Calculated properties

| Compound | Space group | Case | experimental value | Functional | Result |
|---|---|---|---|---|---|
| cubic perovskite BaMoO3 | Pm-3m | +2.4% biaxial strain in the (001) plane | unstrained BaMoO3 (cubic perovskite, Pm-3m): density 7.08 g/cm³ (theoretical density) | r2SCAN | density ρ 6.877 g/cm3; average nearest-neighbor distance 2.195 Å; shortest O–X distance (X in the first shell) 1.986 Å; longest O bond length in the first coordination shell 2.068 Å; strain component in the direction normal to (001) -1.674 % |
| Na2GaAlO4 | I-4 | - | - | r2SCAN | unit cell dimension a 5.089 Å; lattice parameter c 7.715 Å; density ρ 3.436 g/cm3; average nearest-neighbor distance 1.917 Å |
| In2Hf2O7 | C2/m | - | - | PBEsol | ΔEf -2.58 eV atom⁻¹ |
| Rb4PdPtSe4 | C2/m | - | - | HLE16 | mean electronic dielectric constant ε∞ 5.154; orientationally averaged refractive index in the long-wavelength limit 2.270 |
| Ca2CuO2Cl | R-3m | - | - | PBEsol | wavenumber of the lowest-lying optical phonon at the Brillouin zone centre (negative if imaginary) 80.42 cm-1; mean electronic dielectric constant ε∞ 3.978; average lattice thermal conductivity at 300 K 5.481 W/(m K); κL (⊥ c, 300 K) 5.938 W/(m K); lattice thermal conductivity in the c direction at 300 K 4.566 W/(m K); isotopically pure lattice thermal conductivity κ_pure at 300 K, averaged over x, y and z 5.608 W/(m K) |
| Ga3Al5N8 | P3m1 | - | - | PBEsol | volume 10.8 A^3/atom |
| Al3N2P | P3m1 | +3% [0001]/[11-20] shear strain | - | r2SCAN | density of states within about 0.4 eV of the Fermi energy 0.035 states/eV per atom; strain energy 2.573 meV atom⁻¹; shearing stress 2.071 GPa |
| Mg2GeSiP4 | I-4 | - | - | PBEsol+U | electron effective mass m* 0.39 m_0 |